Simulation summary

Task: estimate the DD-r2SCAN result for Fe on Ti's site in anatase TiO2 (I41/amd) (in its lowest form at each charge) (remark: not checked against measurements).
Answer: trace of the relaxation volume tensor for q = -1, EF at the VBM 1.6 Å^3 and relaxation volume in charge state -1 with the Fermi level at the conduction band minimum 1.8 Å^3

Q: What does DFT-PBEsol give for Ti at the fcc Cu Σ7 (321)[-111] symmetric tilt GB (1 solute atom per 0.96 nm²) (remark: only its sign in r2SCAN was checked against measurements)?
A: The Rice-Wang change in cleavage work per impurity atom (negative when embrittling), impurity at its minimum-energy site on either cleaved surface is 0.24 eV.

Task: estimate the rev-vdW-DF2//r2SCAN+rVV10 result for the reaction Si-H* + AlCl3 → Si-AlCl2* + HCl (ligand exchange on a hydrogen-ended surface) on H-passivated Si(100)-(2×1), each dimer atom bonded to one H (1.18 nm² surface cell) (remark: not checked against measurements).
Answer: adsorption energy before reaction (negative if bound) -0.68 eV, ΔE_rxn from the separated reactants to the separated products 0.85 eV, energy of reaction from isolated reactants to adsorbed products, before any product desorbs 0.35 eV and energy required to desorb the gaseous product 0.50 eV

Task: estimate the rev-vdW-DF2 result for Rh(cyclo[C(CHCH3)CHCHCHCH]) adsorbed on Rh(111).
Answer: shortest bond from adsorbate Rh to surface Rh 2.47 angstrom, shortest adsorbate-to-substrate C–Rh bond distance 2.11 angstrom, r_max(Rh–C), adsorbate-internal bonds 2.35 angstrom, internal Rh-H bond length of the adsorbate 1.91 angstrom, internal C-H bond length of the adsorbate 1.17 angstrom and maximum C–C bond distance in the adsorbate 1.51 angstrom